- Sc$_{3}$NbPd$_{12}$ (#123): DFT-r2SCAN ρ(300 K) for 8 nm × 8 nm wire (r2SCAN, SOC-corrected where applicable) 23.0 μΩ-cm, Drude momentum relaxation time of electrons at 300 K in r2SCAN, with any spin-orbit coupling correction included 36.1 fs, phonon-limited resistivity at 77 K from the Ziman formula (r2SCAN, including any spin-orbit correction) 1.85 μΩ-cm, Drude plasma frequency from r2SCAN, SOC-corrected where applicable 3.35 eV, relative temperature coefficient of the electron-phonon resistivity, d(ln ρ)/dT, at 300 K 0.362 % per K, ratio of worst-direction to best-direction resistivity in r2SCAN, after any SOC correction 1.41
- Pd$_{5}$P$_{2}$ (#15): DFT-r2SCAN ρ(300 K) for 8 nm × 8 nm wire (r2SCAN, SOC-corrected where applicable) 100.3 μΩ-cm, Drude momentum relaxation time of electrons at 300 K in r2SCAN, with any spin-orbit coupling correction included 8.4 fs, phonon-limited resistivity at 77 K from the Ziman formula (r2SCAN, including any spin-orbit correction) 15.67 μΩ-cm, Drude plasma frequency from r2SCAN, SOC-corrected where applicable 2.77 eV, temperature coefficient of the phonon-limited resistivity at 300 K (r2SCAN, with any spin-orbit correction) 0.350 % per K, ratio of worst-direction to best-direction resistivity in r2SCAN, after any SOC correction 1.35
- Sc$_{2}$GaGe (#38): DFT-r2SCAN ρ(300 K) for 8 nm × 8 nm wire (r2SCAN, SOC-corrected where applicable) 20.7 μΩ-cm, Drude momentum relaxation time of electrons at 300 K in r2SCAN, with any spin-orbit coupling correction included 13.4 fs, phonon-limited electrical resistivity at 77 K from the Ziman formula 3.45 μΩ-cm, Drude plasma frequency from r2SCAN, SOC-corrected where applicable 3.63 eV, temperature coefficient of the phonon-limited resistivity at 300 K (r2SCAN, with any spin-orbit correction) 0.375 % per K, ratio of worst-direction to best-direction resistivity in r2SCAN, after any SOC correction 4.66
- L12 ScGa$_{3}$ (#221): DFT-r2SCAN ρ(300 K) for 8 nm × 8 nm wire (r2SCAN, SOC-corrected where applicable) 25.3 μΩ-cm, Drude relaxation time at 300 K 7.61 fs, phonon-limited resistivity at 77 K from the Ziman formula (r2SCAN, including any spin-orbit correction) 1.93 μΩ-cm, r2SCAN plasma frequency 7.13 eV, temperature coefficient of the phonon-limited resistivity at 300 K (r2SCAN, with any spin-orbit correction) 0.364 % per K, ratio of worst-direction to best-direction resistivity in r2SCAN, after any SOC correction 1.00
- Heusler ScPd2In (Fm-3m): DFT-r2SCAN ρ(300 K) for 8 nm × 8 nm wire (r2SCAN, SOC-corrected where applicable) 26.0 μΩ-cm, Drude momentum relaxation time of electrons at 300 K in r2SCAN, with any spin-orbit coupling correction included 8.4 fs, phonon-limited resistivity at 77 K from the Ziman formula (r2SCAN, including any spin-orbit correction) 3.58 μΩ-cm, Drude plasma frequency from r2SCAN, SOC-corrected where applicable 5.90 eV, temperature coefficient of the phonon-limited resistivity at 300 K (r2SCAN, with any spin-orbit correction) 0.344 % per K, ratio of worst-direction to best-direction resistivity in r2SCAN, after any SOC correction 1.00
- Mo2CdC (P63/mmc): DFT-r2SCAN ρ(300 K) for 8 nm × 8 nm wire (r2SCAN, SOC-corrected where applicable) 46.2 μΩ-cm, Drude momentum relaxation time of electrons at 300 K in r2SCAN, with any spin-orbit coupling correction included 6.3 fs, phonon-limited resistivity at 77 K from the Ziman formula (r2SCAN, including any spin-orbit correction) 5.18 μΩ-cm, Drude plasma frequency from r2SCAN, SOC-corrected where applicable 4.27 eV, temperature coefficient of the phonon-limited resistivity at 300 K (r2SCAN, with any spin-orbit correction) 0.412 % per K, ratio of worst-direction to best-direction resistivity in r2SCAN, after any SOC correction 1.74
- Ti$_{5}$Al$_{2}$C$_{3}$ MAX phase: DFT-r2SCAN ρ(300 K) for 8 nm × 8 nm wire (r2SCAN, SOC-corrected where applicable) 20.0 μΩ-cm, Drude momentum relaxation time of electrons at 300 K in r2SCAN, with any spin-orbit coupling correction included 26.3 fs, phonon-limited resistivity at 77 K from the Ziman formula (r2SCAN, including any spin-orbit correction) 0.94 μΩ-cm, Drude plasma frequency from r2SCAN, SOC-corrected where applicable 3.45 eV, temperature coefficient of the phonon-limited resistivity at 300 K (r2SCAN, with any spin-orbit correction) 0.452 % per K, ratio of worst-direction to best-direction resistivity in r2SCAN, after any SOC correction 7.09
- Ti$_{6}$C$_{2}$O (#136): DFT-r2SCAN ρ(300 K) for 8 nm × 8 nm wire (r2SCAN, SOC-corrected where applicable) 37.7 μΩ-cm, Drude momentum relaxation time of electrons at 300 K in r2SCAN, with any spin-orbit coupling correction included 12.9 fs, phonon-limited resistivity at 77 K from the Ziman formula (r2SCAN, including any spin-orbit correction) 2.96 μΩ-cm, r2SCAN plasma frequency 3.10 eV, temperature coefficient of the phonon-limited resistivity at 300 K (r2SCAN, with any spin-orbit correction) 0.434 % per K, ratio of worst-direction to best-direction resistivity in r2SCAN, after any SOC correction 1.84
- MgRh6GeAs3 (P-6m2): DFT-r2SCAN ρ(300 K) for 8 nm × 8 nm wire (r2SCAN, SOC-corrected where applicable) 86.6 μΩ-cm, Drude momentum relaxation time of electrons at 300 K in r2SCAN, with any spin-orbit coupling correction included 8.5 fs, phonon-limited resistivity at 77 K from the Ziman formula (r2SCAN, including any spin-orbit correction) 10.67 μΩ-cm, Drude plasma frequency from r2SCAN, SOC-corrected where applicable 2.98 eV, temperature coefficient of the phonon-limited resistivity at 300 K (r2SCAN, with any spin-orbit correction) 0.359 % per K, ratio of worst-direction to best-direction resistivity in r2SCAN, after any SOC correction 1.03
- Y$_{4}$As$_{3}$ (#166): DFT-r2SCAN ρ(300 K) for 8 nm × 8 nm wire (r2SCAN, SOC-corrected where applicable) 70.3 μΩ-cm, Drude momentum relaxation time of electrons at 300 K in r2SCAN, with any spin-orbit coupling correction included 19.5 fs, phonon-limited resistivity at 77 K from the Ziman formula (r2SCAN, including any spin-orbit correction) 8.84 μΩ-cm, r2SCAN plasma frequency 2.25 eV, temperature coefficient of the phonon-limited resistivity at 300 K (r2SCAN, with any spin-orbit correction) 0.354 % per K, ratio of worst-direction to best-direction resistivity in r2SCAN, after any SOC correction 5.92
- Ti$_{6}$Ga$_{2}$H (#225): DFT-r2SCAN ρ(300 K) for 8 nm × 8 nm wire (r2SCAN, SOC-corrected where applicable) 75.2 μΩ-cm, Drude momentum relaxation time of electrons at 300 K in r2SCAN, with any spin-orbit coupling correction included 12.8 fs, phonon-limited resistivity at 77 K from the Ziman formula (r2SCAN, including any spin-orbit correction) 5.84 μΩ-cm, Drude plasma frequency from r2SCAN, SOC-corrected where applicable 2.71 eV, temperature coefficient of the phonon-limited resistivity at 300 K (r2SCAN, with any spin-orbit correction) 0.382 % per K, ratio of worst-direction to best-direction resistivity in r2SCAN, after any SOC correction 1.00
- Ti$_{8}$CN$_{2}$ (#12): DFT-r2SCAN ρ(300 K) for 8 nm × 8 nm wire (r2SCAN, SOC-corrected where applicable) 110.8 μΩ-cm, Drude momentum relaxation time of electrons at 300 K in r2SCAN, with any spin-orbit coupling correction included 18.7 fs, phonon-limited resistivity at 77 K from the Ziman formula (r2SCAN, including any spin-orbit correction) 9.26 μΩ-cm, Drude plasma frequency from r2SCAN, SOC-corrected where applicable 1.72 eV, temperature coefficient of the phonon-limited resistivity at 300 K (r2SCAN, with any spin-orbit correction) 0.408 % per K, ratio of worst-direction to best-direction resistivity in r2SCAN, after any SOC correction 1.49
- Zr$_{8}$Al (#139): DFT-r2SCAN ρ(300 K) for 8 nm × 8 nm wire (r2SCAN, SOC-corrected where applicable) 111.1 μΩ-cm, Drude momentum relaxation time of electrons at 300 K in r2SCAN, with any spin-orbit coupling correction included 5.3 fs, phonon-limited electrical resistivity at 77 K from the Ziman formula 17.61 μΩ-cm, Drude plasma frequency from r2SCAN, SOC-corrected where applicable 3.08 eV, temperature coefficient of the phonon-limited resistivity at 300 K (r2SCAN, with any spin-orbit correction) 0.351 % per K, ratio of worst-direction to best-direction resistivity in r2SCAN, after any SOC correction 1.10
- NaNi$_{4}$P$_{2}$ (#136): DFT-r2SCAN ρ(300 K) for 8 nm × 8 nm wire (r2SCAN, SOC-corrected where applicable) 25.2 μΩ-cm, Drude momentum relaxation time of electrons at 300 K in r2SCAN, with any spin-orbit coupling correction included 14.5 fs, phonon-limited resistivity at 77 K from the Ziman formula (r2SCAN, including any spin-orbit correction) 2.78 μΩ-cm, Drude plasma frequency from r2SCAN, SOC-corrected where applicable 3.72 eV, temperature coefficient of the phonon-limited resistivity at 300 K (r2SCAN, with any spin-orbit correction) 0.389 % per K, ratio of worst-direction to best-direction resistivity in r2SCAN, after any SOC correction 1.81
- Ba$_{2}$Pd$_{3}$ (#64): DFT-r2SCAN ρ(300 K) for 8 nm × 8 nm wire (r2SCAN, SOC-corrected where applicable) 60.4 μΩ-cm, Drude relaxation time at 300 K 32.5 fs, phonon-limited resistivity at 77 K from the Ziman formula (r2SCAN, including any spin-orbit correction) 7.38 μΩ-cm, r2SCAN plasma frequency 2.15 eV, temperature coefficient of the phonon-limited resistivity at 300 K (r2SCAN, with any spin-orbit correction) 0.340 % per K, ratio of worst-direction to best-direction resistivity in r2SCAN, after any SOC correction 2.05
- Mo$_{2}$BC (#63): DFT-r2SCAN ρ(300 K) for 8 nm × 8 nm wire (r2SCAN, SOC-corrected where applicable) 50.1 μΩ-cm, Drude momentum relaxation time of electrons at 300 K in r2SCAN, with any spin-orbit coupling correction included 4.8 fs, phonon-limited resistivity at 77 K from the Ziman formula (r2SCAN, including any spin-orbit correction) 7.88 μΩ-cm, Drude plasma frequency from r2SCAN, SOC-corrected where applicable 4.87 eV, temperature coefficient of the phonon-limited resistivity at 300 K (r2SCAN, with any spin-orbit correction) 0.364 % per K, ratio of the largest to the smallest principal resistivity 1.77